Calculated properties

Crystal, Symmetry, Theory, Magnetic moment [μB/atom]
Hf6FeSe2, P-62m, r2SCAN meta-GGA, 0.00
HgCdF5, C2/c, r2SCAN meta-GGA, 0.00
AmHf(BO3)2, R-3c, r2SCAN meta-GGA, 0.70
Pu2C2Cl, C2/c, r2SCAN meta-GGA, 0.00
PbHgPuBr6, P312, r2SCAN+rVV10, 0.00
Rb2LiGdI6, Fm-3m, r2SCAN+rVV10, 0.70
CsLiCoI4, P2_1/m, r2SCAN+U+rVV10, 0.00
TlCuCoCl6, P1, r2SCAN+U+rVV10, 0.00
Ni3Mo2O8(TeO3), C2/m, r2SCAN+U, 0.00
Sr2CuCoN2, Pmmm, r2SCAN meta-GGA, 0.00
hexagonal TcOF4, -, r2SCAN+rVV10, 0.00
Ti2FePd9, P4/mmm, r2SCAN meta-GGA, 0.00
La6CoRhIn2, P-1, r2SCAN meta-GGA, 0.00
Y3Sc4, C2/m, r2SCAN meta-GGA, 0.08
Zr2FePd9, P4/mmm, r2SCAN meta-GGA, 0.00
VCuSb, I4/mmm, r2SCAN meta-GGA, 0.00
Cs3Hg2NiF9, P-3m1, r2SCAN+U, 0.00
Y10In3Te3, P-62m, r2SCAN meta-GGA, 0.00
MnPt2, Cmcm, r2SCAN meta-GGA, 0.00
CoMn4O8, C2/m, r2SCAN+U, 1.15
Zr3VSe6, R-3, r2SCAN meta-GGA, 0.00
MgAmSi2O6, C2/c, r2SCAN meta-GGA, 0.00
Rb2CuBr3Cl, Immm, r2SCAN+rVV10, 0.12
VFeNiIr, Pmmm, r2SCAN meta-GGA, 0.44
RbIn2NpCl6, R3, r2SCAN+rVV10, 0.40
V6AuAs, Pm-3, r2SCAN meta-GGA, 0.00
FeIrCl6, P-31c, r2SCAN+U+rVV10, 0.00
MnFe14Zn, Cmmm, r2SCAN meta-GGA, 2.51
ScCr2Pd9, P4/mmm, r2SCAN meta-GGA, 0.00
Fr2NaUCl6, Fm-3m, r2SCAN+U, 0.30
K4MnBr6, R-3c, r2SCAN+U+rVV10, 0.00
Cs2ZnCoO4, Fddd, r2SCAN+U, 0.00